Calculated properties

InGaZnO$_{4}$ in a low-density amorphous state at 4.75 g/cm³, Ga atom (bonded to 4 O; 3.33 Å from the defect) at an O vacancy (charge +2; the missing O was bonded to 1 In and 2 Ga; nearest metals Ga at 1.9 Å, Ga at 2.0 Å, In at 2.4 Å, Ga at 3.3 Å and Ga at 3.5 Å) by DFT-r2SCAN (remark: not checked against measurements; a learned potential made the glass; without the cell's charged background, about 0.2 eV higher per unit of positive charge; with the core hole its sign may differ) → initial-state Ga 1s core-level binding energy shift relative to the Ga average in the defect-free film 0.10 eV, change in the atom's initial-state Ga 1s binding energy on introducing the defect 0.36 eV